{"compound": "F⁺ fragment ion production via e⁻ + C2F5Cl → CF2ClCF2 + F⁺ + 2e⁻ in the gas phase", "system": "parent molecule: chloropentafluoroethane", "method": "B2GP-PLYP-D3(BJ)//ωB97X-D3(BJ)", "remark": "this method's mean absolute error is over its lab check's limit", "0 K thermochemical threshold energy [eV]": 22.55}
{"compound": "hexagonal gallium(III) nitride", "system": "B substitutional on Ga complexed with a N monovacancy (B_Ga–V_N), charge +3, atom: N with 1 B at 1.52 Å and 3 Ga at 2.03 to 2.06 Å, 1.5 Å from the defect", "method": "PBEsol ΔSCF on r2SCAN geometries", "remark": "such values missed their lab check", "change in nitrogen 1s binding energy from its perfect-crystal value [eV]": 1.51}
{"compound": "InGaZnO4", "space_group": "P2/m", "system": "S on O's site, Ga and Zn ordered in rows, charge +1, spin 1/2, on the O site with 2 Ga and 2 Zn at a mean 2.03 Å, about Cs symmetry, nucleus: O with 1 Zn at 1.95 Å and 3 In at 2.17 to 2.18 Å, 2.94 Å from the atom with the most spin", "method": "r2SCAN on HSE06 geometries", "remark": "this charge is never the stable one", "quadrupolar coupling constant χ of oxygen-17 [MHz]": -0.85, "site spin magnetisation (Voronoi-cell integration) [electrons]": 0.078}
{"compound": "the reaction SiBrI2* → SiI2* + Br* on Si-terminated C49-TiSi2(021) (axes a < c < b)", "method": "harmonic transition-state theory on r2SCAN+rVV10//rev-vdW-DF2", "remark": "the same calculation in rev-vdW-DF2 missed its lab check on barriers; the surface itself rearranges; an adsorbate has partly split; the barrier may be far too high, as the path may not begin at the reactant's lowest pose; an earlier saddle may be higher", "log10 of the forward rate constant in s⁻¹ at 200 °C": 7.2, "log10 of the forward rate constant in s⁻¹ at 300 °C": 8.2, "log10 of the forward rate constant in s⁻¹ at 400 °C": 8.8}
{"compound": "the reaction CH2CHCH2* → CH2CHCH* + H* on Si-terminated NiSi2(111)", "method": "harmonic transition-state theory on RPBE//rev-vdW-DF2", "log10 of the forward rate constant in s⁻¹ at 200 °C": -0.4, "log10 of the forward rate constant in s⁻¹ at 300 °C": 2.2, "log10 of the forward rate constant in s⁻¹ at 400 °C": 4.0, "log10 of the reverse rate coefficient in s⁻¹ per surface site at 300 °C, for unit coverages of the reacting species": 1.8}
{"compound": "amorphous In-Ga-Zn oxide (In:Ga:Zn = 4:2:3)", "system": "O atom (bonded to 2 In and 1 Ga; to 3 In and 1 Ga without the defect; 2.34 Å from the defect) at an O vacancy (charge +2; the missing O was bonded to 2 In, 1 Ga and 1 Zn; nearest metals Ga at 2.1 Å, In at 2.4 Å, In at 2.5 Å, Zn at 2.7 Å and In at 3.0 Å)", "method": "LAK on r2SCAN geometries", "remark": "such values missed their lab check; a learned potential made the glass", "electric quadrupole coupling constant C_Q of the O-17 nucleus [MHz]": 3.37}
{"compound": "amorphous SiO2 surface with an OH density of 4.1 nm⁻²", "system": "reaction Ru(tmm)(CO)3 → Ru(tmm)(CO)2* + CO (Ru(tmm)(CO)3 = tricarbonyl(trimethylenemethane)ruthenium) at a full inhibitor layer of pivalic acid (bound by tBuCOOH + OH* → C5H9O2* + H2O; 2.8 per nm²), less one molecule per cell,, 1.45 nm² supercell, gas pressure 10 Pa", "method": "transition-state theory on optB88-vdW//r2SCAN+rVV10", "remark": "not checked against measurements; one patch of a glass that a learned potential made; the slab has a lower form; with estimated vibrations", "log10 of the site-normalised net rate (s⁻¹) at 150 °C, parallel reactions not considered": -12.9, "log10 of the site-normalised net rate (s⁻¹) at 250 °C, parallel reactions not considered": -10.8, "log10 of the site-normalised net rate (s⁻¹) at 350 °C, parallel reactions not considered": -9.3}
{"compound": "reaction of GeCl4 with SiHCl3 to form GeCl3SiCl3 and HCl in the gas phase", "method": "ωB97M-V//ωB97X-D3(BJ)", "remark": "not checked against measurements", "H(products) − H(reactants) at 298 K [kJ mol⁻¹]": 48.4, "reaction Gibbs free energy (T = 100 °C, p = 1 bar) [kJ mol⁻¹]": 52.6, "reaction Gibbs free energy (T = 200 °C, p = 1 bar) [kJ mol⁻¹]": 54.9, "reaction Gibbs free energy (T = 300 °C, p = 1 bar) [kJ mol⁻¹]": 57.2, "reaction Gibbs free energy (T = 400 °C, p = 1 bar) [kJ mol⁻¹]": 59.6}
{"compound": "initially bare Cu(100), after adsorbing 3.9 O per nm²", "system": "reaction 1/2 O2(g) → O(surface), 1.01 nm² cell", "method": "r2SCAN+rVV10", "remark": "this method missed its lab check", "mean differential reaction energy over the range from zero to this coverage [eV]": -2.33, "avg. reaction energy, initial coverage 1.0 nm⁻², final coverage as stated [eV]": -2.33}
{"compound": "gaseous PN", "system": "name: phosphorus mononitride", "method": "B2GP-PLYP-D3(BJ)//ωB97X-D3(BJ)", "remark": "not checked against measurements", "vertical first electron affinity [eV]": -0.06, "adiabatic EA [eV]": 0.04, "vertical photodetachment energy of the anion [eV]": 0.04}
{"compound": "reaction SnS2(g) + e⁻ → SnS⁺(g) + S(g) + 2e⁻", "method": "r2SCAN-D4//ωB97X-D3(BJ)", "remark": "not checked against measurements", "0 K thermochemical threshold energy [eV]": 11.70}
{"compound": "amorphous indium gallium zinc oxide with an atomic ratio of In:Ga:Zn = 2:1:3", "system": "In atom (bonded to 6 O; 3.59 Å from the defect) at an O vacancy (charge +2; the missing O was bonded to 1 In and 2 Zn; nearest metals Zn at 2.2 Å, Zn at 2.3 Å, In at 2.4 Å, Zn at 3.1 Å and In at 3.1 Å)", "method": "HSE06 on r2SCAN geometries", "remark": "such values missed their lab check, which had only other elements; a learned potential made the glass", "QCC C_Q for In-115 [MHz]": 209}
{"compound": "gas-phase proton-transfer reaction IrF6 + HCOOH → Ir(HCOO)F5 + HF", "method": "ωB97M-V//ωB97X-D3(BJ)", "remark": "this method missed its lab check on activation energies; strong spin-orbit coupling is left out", "ΔH‡ for the quartet channel at T = 298 K referenced to the isolated reactants [kJ mol⁻¹]": 114.2}
{"compound": "reaction of Ti(CH3)Cl3 with SiH4 to form Ti(SiH3)Cl3 and CH4 in the gas phase", "method": "transition-state theory with Eckart tunneling on ωB97M-V//ωB97X-D3(BJ)", "remark": "not checked against measurements", "decadic logarithm of the reaction rate constant in cm³ per molecule per second at 100 °C in the high-pressure limit": -30.7, "decadic logarithm of the reaction rate constant in cm³ per molecule per second at 200 °C in the high-pressure limit": -27.0, "decadic logarithm of the reaction rate constant in cm³ per molecule per second at 300 °C in the high-pressure limit": -24.5, "decadic logarithm of the reaction rate constant in cm³ per molecule per second at 400 °C in the high-pressure limit": -22.8}
{"compound": "gaseous Al(CH3CH(CH3)O)(N(CH3)2)2", "method": "PBE0-D3(BJ)", "μ [D]": 0.89, "HOMO eigenvalue [eV]": -5.93, "calculated ΔE_HOMO-LUMO [eV]": 5.61, "ZPE [kJ mol⁻¹]": 691.4, "absolute entropy at 298 K and standard pressure [J/(mol K)]": 525}
{"compound": "palladium hydride", "space_group": "Fm-3m", "method": "optB88-vdW//rev-vdW-DF2", "remark": "not checked against measurements; counts from a falsely ferromagnetic state of an element; has imaginary modes", "ΔE_f [eV/atom]": -0.01}